Compound, Space group, System, Theory, Calculated band gap including spin-orbit coupling [eV]
LiPbBr₃, #161, "gap: HSE06, wavelength: 589, thickness: 500", "HSE06, changed by as much as spin-orbit coupling changes PBE's", 3.39